Crystal  Symmetry  System  measured  Method  Remark  Result
hcp Ba  -  -  Ba (Im-3m): density 3.65 g/cm³ (293 K)  DFT (PBEsol)  -  lattice constant a 4.336 angstrom; unit-cell parameter c 7.098 angstrom; density 3.947 g/cm3; average distance from each atom to its closest neighbor 4.336 angstrom
ordered Mg0.5Cd0.5O  R-3m  +0.8% biaxial strain in the (0001) plane  -  DFT (r2SCAN)  -  lattice constant a 3.165 angstrom; unit-cell parameter c 15.67 angstrom; density 6.182 g/cm3; average distance from each atom to its closest neighbor 2.201 angstrom; smallest first-neighbour distance of cadmium 2.349 angstrom; longest Cd–X distance (X = first-shell neighbor) 2.349 angstrom
SrCaAg2Cu2Si4  C222  -  -  DFT (r2SCAN)  doubtful: the k-mesh, or the interpolation on it, may be too coarse  lattice constant a 5.989 angstrom; unit-cell parameter c 5.951 angstrom
AuMoZr2  P4/mmm  -  -  DFT (r2SCAN)  -  lattice constant a 3.415 angstrom; unit-cell parameter c 6.582 angstrom; density 10.28 g/cm3; average distance from each atom to its closest neighbor 2.897 angstrom
V4Ru6ZnIn  I4/mmm  -  -  DFT (r2SCAN)  doubtful: the k-mesh, or the interpolation on it, may be too coarse  lattice constant a 4.247 angstrom; unit-cell parameter c 18.51 angstrom
Zn2Cu4Y  I4/mmm  -  -  DFT (r2SCAN)  -  lattice constant a 6.392 angstrom; unit-cell parameter c 4.946 angstrom; density 7.788 g/cm3; average distance from each atom to its closest neighbor 2.494 angstrom; average distance from Cu to its 11 nearest neighbors 2.692 angstrom
AcCuOTe  P4/nmm  +2% biaxial strain in the (001) plane  -  DFT (r2SCAN)  -  lattice constant a 4.376 angstrom; unit-cell parameter c 9.250 angstrom; density 8.139 g/cm3; average distance from each atom to its closest neighbor 2.586 angstrom; smallest first-neighbour distance of tellurium 2.670 angstrom; longest Te–X distance (X = first-shell neighbor) 2.670 angstrom
GaIn2P3  I-4m2  at 2 GPa  -  DFT (r2SCAN)  -  lattice constant a 4.024 angstrom; unit-cell parameter c 17.20 angstrom; density 4.678 g/cm3; average distance from each atom to its closest neighbor 2.448 angstrom; smallest first-neighbour distance of phosphorus 2.383 angstrom; longest P–X distance (X = first-shell neighbor) 2.520 angstrom